HSE06 on r2SCAN geometries predicts that a Ga atom (bonded to 4 O; 3.91 Å from the defect) at an O vacancy holding two H (charge 0; as two H on metals; the missing O was bonded to 2 In and 1 Ga; nearest metals Ga at 1.8 Å, In at 2.3 Å, In at 2.4 Å, Ga at 3.2 Å and Ga at 3.4 Å) in reduced-density amorphous InGaZnO4 (ρ = 5.24 g cm⁻³) (remark: such values missed their lab check; a learned potential made the glass) has a quadrupole coupling C_Q of ⁷¹Ga of 15.2 MHz.
ωB97M-V//r2SCAN+rVV10 gives the reaction MoO2Cl* + H2 → MoHO2* + HCl on amorphous WO3 with 4.1 OH per nm² (a model of tungsten's native oxide), carrying the product of O-H* + MoO2Cl2 → O-MoO2Cl* + HCl (1.46 nm² periodic slab model) (remark: not checked against measurements; one patch of a glass that a learned potential made; the precursor's own reaction is doubtful) a reaction energy (from the separated reactants to the adsorbed products) of 0.91 eV, a reaction energy (from the separated reactants to the separated products) of 1.24 eV, a reaction energy (from the separated reactants to the separated products, with the surface annealed) of 0.99 eV and a desorption energy of the gaseous product of 0.33 eV.
r2SCAN+rVV10 gives the band of the antisymmetric deformation of CH3 bonded to Si (6 modes per cell) at the reacting site after the step O-H* + SiMe3(NMe2) → O-SiMe3* + HNMe2 on 4H-SiC(0001) slab with one OH adsorbed on every first-layer Si atom (slab model with a cell area of 1.0 nm²) (remark: not checked against measurements; an idealized termination; the product may have lower forms) an infrared intensity (per cell, field normal to the surface) of 7.4 km/mol.
ωB97M-V//ωB97X-D3(BJ) predicts that rearranged GeOI⁺ → GeI⁺ + O (gas phase) (remark: not checked against measurements) has a dissociation energy at 0 K of 3.24 eV.
transition-state theory on HSE06-D3(BJ)//r2SCAN+rVV10 (no better than guessing on published processes) gives the initial uptake of MoO2Cl2 after the inhibitor butanethiol (100 Pa; a layer with a one-molecule gap in each cell wherever it stays) on native molybdenum oxide, modeled as amorphous MoO3 with 4.1 OH groups per nm², compared with amorphous HfO2 with 6.7 OH groups per nm² (p_precursor = 10 Pa) (remark: r2SCAN+rVV10 missed its lab check on sticking probabilities; first steps on ideal surfaces, not a film's selectivity; one patch of a glass that a learned potential made; this approach missed its lab check on selectivity; uptake on oxidised Mo is rough) a log10 of the uptake rate on oxidised Mo over that on HfO2 (250 °C) of -3.9 and a log10 of the uptake rate on oxidised Mo over that on HfO2 (400 °C) of -3.8.
RPBE//r2SCAN+rVV10 gives the reaction Zn(Me2amd)* + F* → Zn vacancy + ZnF(Me2amd)(g) (Me2amd = N,N'-dimethylacetamidinate) at a top Zn atom (originally bonded to 5 F) on (110)-oriented ZnF2 surface (in-plane supercell area: 1.65 nm2) (remark: not checked against measurements) a desorption energy of the etch product of 1.09 eV.
transition-state theory on r2SCAN+rVV10 predicts that a single Ir adatom on a monolayer of Ir adopting the in-plane lattice of Ru(0001) (remark: not checked against measurements; the added element's arrangement is assumed) has a rate per path of hopping in the easiest direction (25 °C) of 2.2e+06 s⁻¹, a rate per path of hopping in the easiest direction (100 °C) of 3.5e+07 s⁻¹, a rate per path of hopping in the easiest direction (250 °C) of 8.6e+08 s⁻¹ and a rate per path of hopping in the easiest direction (400 °C) of 5e+09 s⁻¹.
HSE06 gives Ni2TaTeSe (No. 62) (geometry optimized at the r²SCAN level, axis convention b < a < c) (remark: without dispersion, so weakly bound layers or chains may lie too far apart) a product ρλ of resistivity and mean free path (constant mean free path, along a) of 13.6 ×10⁻¹⁶ Ω m², a product ρλ of resistivity and mean free path (constant mean free path, along b) of 15.3 ×10⁻¹⁶ Ω m², a product ρλ of resistivity and mean free path (constant mean free path, along c) of 1120 ×10⁻¹⁶ Ω m² and a product ρλ of resistivity and mean free path (constant mean free path, from the conductivity's mean over directions) of 21.4 ×10⁻¹⁶ Ω m².
r2SCAN ΔSCF on r2SCAN+rVV10 geometries predicts that a surface Al atom (bonded to 6 Ru and 3 Al, and to C and Ru of the adsorbate; level with the adsorbate-free surface's top heavy atom) beside intact adsorbed tricarbonyl(1,3-cyclohexadiene)ruthenium on bare RuAl(110) (coverage 1.00 per nm²) (remark: its lab check passed, but had no case like this; its calibration, in a metal, may not carry over) has a core-level Al 2p3/2 binding energy (from the Fermi level, calibrated to one measured line) of 72.05 eV.
transition-state theory on rev-vdW-DF2//r2SCAN+rVV10 predicts that the reaction C2H3O2* → C2H3O* + O* at a full inhibitor layer of acetic acid (bound by AcOH → C2H3O2* + ½ H2; 5.6 per nm²) on pristine TiN(100) (1.78 nm² periodic slab model) (remark: r2SCAN+rVV10 missed its lab check on layers' densities and losses; faster ways of decomposing weren't searched; the product can fall back, so it assumes a further step that takes 1 s; the products may lie far above their lowest places) has a log10 of the net rate per site in s⁻¹, ignoring competing reactions (150 °C) of -24.8, a log10 of the net rate per site in s⁻¹, ignoring competing reactions (250 °C) of -20.1, a log10 of the net rate per site in s⁻¹, ignoring competing reactions (350 °C) of -16.8 and a log10 of the net rate per site in s⁻¹, ignoring competing reactions (450 °C) of -14.5.
HSE06 gives a Si vacancy near the SiO2/4H-SiC interface, with SiO2 on both polar faces (site bound to 4 C in 4H-SiC, 3.8 Å from interface 2, where its (000-1) carbon face meets SiO2) (remark: one site in one model; the defect moves or rebonds away from this site) a net spin moment (charge state +2) of 0.00 μB and a shortest distance across the vacancy, C-C (charge state +2) of 1.52 Å.
CCSD(T)//ωB97X-D3(BJ) gives cleavage of the CuCl–H2O bond in gas-phase CuCl(OH2) (remark: not checked against measurements) a bond dissociation energy at 0 K of 1.29 eV.
r2SCAN predicts that slip by [010] on (201) in Ag3Sn (Pmmn) (between atomic planes 1.70 Å apart, axes b < c < a) has a slip vector length of 4.806 Å.
CCSD(T)//ωB97X-D3(BJ) predicts that the gas-phase dissociation HfEt → Hf + C2H5 (remark: not checked against measurements; an atom's spin-orbit lowering may be too small) has a bond dissociation energy at 0 K of 2.74 eV.
r2SCAN + a Boltzmann size-effect model predicts that L12 LuAl3 ((110) single crystal, in-plane transport perpendicular to [001], fully diffuse surface scattering (p = 0)) (remark: not checked against measurements; its bulk resistivity comes from a calculation that missed its lab check) has a square-wire resistivity at 295 K (5 nm wide) of 28.1 μΩ cm, a square-wire resistivity at 295 K (10 nm wide) of 17.9 μΩ cm and a square-wire resistivity at 295 K (20 nm wide) of 12.4 μΩ cm.
r2SCAN gives a Ga atom (bonded to 4 O; 2.51 Å from the defect) at interstitial H (charge +1; as a hydroxyl; nearest metals Zn at 2.5 Å, Ga at 2.5 Å, In at 2.6 Å, In at 2.8 Å and In at 2.9 Å) in In-Ga-Zn oxide (amorphous, 3:1:2 metal atomic ratio) (remark: such values missed their lab check; a learned potential made the glass; the sign means little, as η is near 1) a quadrupole coupling C_Q of ⁷¹Ga of 7.9 MHz and a field-gradient asymmetry η of 0.91.
CCSD(T)//ωB97X-D3(BJ) predicts that the gas-phase dissociation HfCl(NMe2) → HfCl + NMe2 (remark: not checked against measurements; the spin-orbit correction may lower a closed shell slightly too much) has a bond dissociation energy at 0 K of 4.18 eV.
r2SCAN+rVV10 gives the etch step *TiF2 + *F → TiF3(g) (the Ti is an adatom, and takes F from the terrace) on Ti(0001) with 3.4×10¹⁴ F/cm² on its terrace (in-plane supercell area: 1.19 nm2) (remark: not checked against measurements; a higher saddle may lie on the way; r2SCAN+rVV10's magnetism here may be an artefact; the saddle may be that of another motion) an activation barrier of 0.63 eV and a reverse barrier (from an intermediate) of 0.61 eV.
r2SCAN predicts that an O atom (bonded to 3 Ga; 3.04 Å from the defect) at an O vacancy (charge 0; the missing O was bonded to 1 In and 2 Ga; nearest metals Ga at 1.5 Å, Ga at 1.5 Å, In at 2.3 Å, Ga at 2.7 Å and Ga at 3.5 Å) in In-Ga-Zn oxide (amorphous, 2:3:1 metal atomic ratio) (remark: not checked against measurements; a learned potential made the glass; with the core hole its sign may differ) has an initial-state O 1s binding-energy shift (relative to its element's mean in the defect-free film) of 0.56 eV and an initial-state O 1s binding-energy shift (relative to the same atom without the defect) of -0.29 eV.
CCSD(T)//ωB97X-D3(BJ) gives the gas-phase dissociative electron attachment e⁻ + GeMe(vinyl) → GeMe⁻ + C2H3 (remark: not checked against measurements) a thermochemical threshold energy at 0 K of 2.38 eV.
LDA predicts that wurtzite AlN with Be on 12.5% of the cation sites and Sn on 12.5% of the cation sites (stress-free, one quasi-random Al36Be6Sn6N48 cell) has a longitudinal sound speed along c at open circuit of 9.57 km/s.
r2SCAN on HSE06 geometries gives nitrogen incorporated on the oxygen sublattice in anatase (TiO2) (charge 0, spin 1/2, about C2v symmetry, nucleus: O with 3 Ti at 1.92 to 2.00 Å, 2.52 Å from the atom with the most spin, mean of 2 alike) (remark: this charge is never the stable one; in a test radical the isotropic part was over 25% off the all-electron value) an isotropic ¹⁷O hyperfine coupling a of -2.20 MHz and an axial ¹⁷O hyperfine coupling b (A∥ = a + 2b) of -2.46 MHz.
PBE0-D3(BJ)//ωB97X-D3(BJ) predicts that the gas-phase dissociation PbS → Pb + S (remark: not checked against measurements; an atom's spin-orbit lowering may be too small) has a bond dissociation energy at 0 K of 3.80 eV.
r2SCAN+rVV10 gives a surface O atom (bonded to H and Si, and to Mo of the adsorbate; level with the adsorbate-free surface's top heavy atom) beside the adsorbed product of the step O-MoCl2(OH)2* + H2O → O-MoCl(OH)3* + HCl (earlier: MoCl5 binds at O-H and loses Cl as HCl, then H2O replaces the grafted group's Cl with OH, releasing HCl (twice)) on α-cristobalite SiO2(101) slab with single (Q3) silanols at a coverage of 4.9 nm⁻² (surface coverage 0.61 nm⁻²) (remark: the product may have lower forms) a bond length O-H of 0.97 Å, a bond length O-Si of 1.65 Å and a bond length O-Mo (to the adsorbate) of 2.47 Å.
HSE06 on r2SCAN geometries predicts that an O atom (bonded to 1 Ga and 2 Zn; 3.65 Å from the defect) at interstitial H (charge +1; as a hydroxyl; nearest metals Zn at 2.4 Å, Zn at 2.5 Å, In at 2.6 Å, Ga at 2.6 Å and In at 2.7 Å) in In-Ga-Zn oxide (amorphous, 1:3:2 metal atomic ratio) (remark: such values missed their lab check; a learned potential made the glass) has a quadrupole coupling C_Q of ¹⁷O of 3.87 MHz.
HSE06 ΔSCF predicts that an O atom (bonded to 2 Si at 1.61 to 1.67 Å with an angle of 137°; 3.3 Å from the defect's centre; 0.4 Å into the amorphous SiO2 from the interface) at a Si dangling bond (backed by three Si, a centre of the Pb family) (charge -1; 0.6 Å into the Si from the interface) in a stack of SiO2/Si(110) interface (remark: atoms' shifts narrowly missed their lab check; one small model of the interface) has a core-level O 1s binding-energy shift (relative to the same atom without the defect) of -0.59 eV.
scalar-relativistic ωB97M-V predicts that an isolated pair of neutral H and Zr atoms (lowest electronic state found, head-on collision, by centre-of-mass energy) (remark: not checked against measurements) has a distance of closest approach (at 1 eV) of 1.242 Å, a distance of closest approach (at 3 eV) of 1.148 Å, a distance of closest approach (at 10 eV) of 0.963 Å, a distance of closest approach (at 30 eV) of 0.748 Å, a distance of closest approach (at 100 eV) of 0.519 Å and a distance of closest approach (at 300 eV) of 0.3304 Å.
rev-vdW-DF2 predicts that the CHCH(O)CHCHC adsorbate on W(110) has a shortest bond from adsorbate C to surface W of 2.05 Å, a shortest bond from adsorbate O to surface W of 2.12 Å, a longest C-C bond length within the adsorbate of 1.57 Å and a C-O bond length within the adsorbate of 1.44 Å.
HSE06 predicts that copper incorporated on the gallium sublattice in corundum-type Ga2O3 (remark: a charge may not be stable; this method missed its lab check) has a lowest stable charge of -2 e.
BEEF-vdW on rev-vdW-DF2 geometries predicts that an ordered monolayer of the silanetriol C18H40O3Si (O-H* + R-Si(OH)3 → O-Si(OH)2R* + H2O, R = octadecyl) on β-Si3N4(0001) surface with 6.0 OH/nm² and 6.0 NH/nm² (molecular coverage 2 nm⁻², 1 per periodic cell) (remark: not checked against measurements; the silanes aren't cross-linked) has a reaction energy per molecule (from the uncoated surface and the gas, negative if favourable) of -1.78 eV.
HSE06 predicts that a pair made of interstitial hydrogen and an oxygen-site vacancy in corundum (Al2O3) (charge-state-specific ground-state geometry) (remark: not checked against measurements) has a lowest principal value of the elastic dipole (positive if it expands the crystal) (charge -1, Fermi level at the valence band top) of -3.7 eV, a middle principal value of the elastic dipole (positive if it expands the crystal) (charge -1, Fermi level at the valence band top) of 7.0 eV and a highest principal value of the elastic dipole (positive if it expands the crystal) (charge -1, Fermi level at the valence band top) of 20.1 eV.
r2SCAN+rVV10 gives Hf0.5Zr0.5O2:Gd (6.25 cat%) in the monoclinic P21/c phase with compensating V_O on 1.56% of sites (-1% biaxial strain relative to the polar phase's (001) plane, lowest-energy orientation for this phase, one Hf15Zr15Gd2O63 SQS cell) an effective coordination number of O of 3.4 and a mean bond length of O of 2.126 Å.